Calculated properties

ScTlS₂ [P6₃/mmc] ((101̄0) biaxial strain, ε∥ = +2%, ε⊥ = 0) was studied in r2SCAN, where its strain energy equals 7.460 meV atom⁻¹ and its ⟨σ∥⟩ (tension positive) equals 2.459 GPa.
Within PET-OMat-S (machine-learned potential), TaNbRu₂ [P4/mmm] ((100) biaxial strain, ε∥ = +3%, ε⊥ = 0) is found to have a strain energy of 43.64 meV atom⁻¹ and a ⟨σ∥⟩ (tension positive) of 13.58 GPa.
MgZnO₂ [P3m1] ((0001) plane strained biaxially by +3%) was studied in PET-OMAD-S (machine-learned potential), where its strain energy equals 10.72 meV atom⁻¹ and its ⟨σ∥⟩ (tension positive) equals 4.195 GPa.
Ba₃Ti₂SnO₉ [Cmm2] (+2.4% strain along [010], no Poisson relaxation) was studied in PBEsol, where its strain energy equals 6.694 meV atom⁻¹ and its longitudinal stress in uniaxial tension (+) or compression (−) equals 6.989 GPa.
YLuO₃ [P3m1] (+1.6% [0001] uniaxial strain) was studied in PBEsol, where its strain energy equals 1.303 meV atom⁻¹ and its longitudinal stress in uniaxial tension (+) or compression (−) equals 2.243 GPa.
Ca3CdF8 [Cmmm] (-2% uniaxial strain along [001]) was studied in SevenNet-l3i5 (machine-learned potential), where its strain energy equals 1.402 meV atom⁻¹ and its longitudinal stress in uniaxial tension (+) or compression (−) equals -1.610 GPa.
Mg₃ZnO₄ [Cmmm] (-2.4% [010] uniaxial strain) was studied in PET-OMat-S (machine-learned potential), where its strain energy equals 3.491 meV atom⁻¹ and its longitudinal stress in uniaxial tension (+) or compression (−) equals -4.908 GPa.
Within PBEsol, CdMg₄O₅ [I4̄m2] ((001) biaxial strain, ε∥ = -2.4%, ε⊥ = 0) is found to have a strain energy of 12.40 meV atom⁻¹ and a ⟨σ∥⟩ (tension positive) of -6.532 GPa.
FeCoNi [I4mm] ((100) plane strained biaxially by +1%) was studied in EAM (force field), where its strain energy equals 1.997 meV atom⁻¹ and its ⟨σ∥⟩ (tension positive) equals 2.755 GPa.
MgCdPI [P3m1] ((0001) plane strained biaxially by +0.5%) was studied in PBE+D3(BJ), where its strain energy equals 0.473 meV atom⁻¹ and its ⟨σ∥⟩ (tension positive) equals 0.493 GPa.
MoZrSe₄ [P6̄m2] ((0001) biaxial strain, ε∥ = +2%, ε⊥ = 0) was studied in GFN1-xTB (tight binding) (remark: doubtful: it relaxed to a cell whose proportions differ from the given one's by over 8%), where its strain energy equals 8.245 meV atom⁻¹ and its ⟨σ∥⟩ (tension positive) equals 2.883 GPa.
Within EAM (force field), Ti₂TaMo₃ [Cmmm] ((001) plane strained biaxially by -2%) is found to have a strain energy of 15.38 meV atom⁻¹ and a ⟨σ∥⟩ (tension positive) of -7.732 GPa.